Computed values

With PBE0-D4//rev-vdW-DF2, we obtain for SiH4(cr) (molecular crystal, space group P212121, 4 formula units per primitive cell, hypothetical packing copied from the Ge analogue) (remark: the same calculation in rev-vdW-DF2 missed its lab check on differences between like compounds; the crystal has an imaginary mode) a static-lattice sublimation energy of 21.1 kJ mol⁻¹, a Δ_subH at 298 K of 16.3 kJ mol⁻¹ and a static sublimation energy (D4 dispersion term only) of 21.8 kJ mol⁻¹.

Calculations on the sublimation 1/2 Al2(OtBu)2(Me)2Cl2(s) → AlC5ClH12O(g) (molecular solid in P21/c, primitive cell of 2 formula units, assumed to pack like the corresponding gallium compound) with r2SCAN+rVV10//rev-vdW-DF2 (remark: the same calculation in rev-vdW-DF2 missed its lab check on differences between like compounds) yield a static-lattice sublimation energy of 199.6 kJ mol⁻¹ and a ΔH_sub(298 K) estimated as ΔE_static − 2RT of 194.7 kJ mol⁻¹.

Calculations on solid Hf(C5H5)2(Me)Cl (P21/c molecular crystal, 4 f.u. per primitive unit cell, hypothetical packing using the Zr analogue as template, disorder reduced to one ordered configuration) with rev-vdW-DF2 (remark: this method missed its lab check on differences between like compounds; this functional's sublimation energies depend on the pseudopotentials) yield a static-lattice sublimation energy of 104.1 kJ mol⁻¹, a ΔH_sub(298 K) estimated as ΔE_static − 2RT of 99.2 kJ mol⁻¹, a negative of the intermolecular contribution to the lattice energy (−U_inter) of 109.6 kJ mol⁻¹ and an energy change on relaxing an isolated molecule from its crystal geometry of -5.5 kJ mol⁻¹.

With rev-vdW-DF2, we obtain for solid Rh(hfac)3 (molecular solid in P21/c, primitive cell of 4 formula units, assumed to pack like the corresponding chromium compound) (remark: this method missed its lab check on differences between like compounds; this functional's sublimation energies depend on the pseudopotentials) a static-lattice sublimation energy of 121.1 kJ mol⁻¹, a ΔH_sub(298 K) estimated as ΔE_static − 2RT of 116.2 kJ mol⁻¹, a negative of the intermolecular contribution to the lattice energy (−U_inter) of 127.6 kJ mol⁻¹ and an energy change on relaxing an isolated molecule from its crystal geometry of -6.4 kJ mol⁻¹.